Simulation summary

| Formula | Space group | Case | Theory | Remark | Result |
|---|---|---|---|---|---|
| CuAu-I-type MnPd | - | +3% [001] uniaxial strain | DFT-HSE06 | - | calculated electronic band gap 0.00 eV |
| IrRh3 | P4/mmm | - | DFT (LDA) | - | mean atomic volume 13.4 A^3/atom |
| Cd3SnS3Se | R3m | - | DFT-HSE06 | doubtful | calculated lowest direct band-gap energy E_dir 1.527 eV |
| trigonal ZnHfN2 | P3m1 | 10 GPa | QSGW | - | calculated electronic band gap 3.75 eV |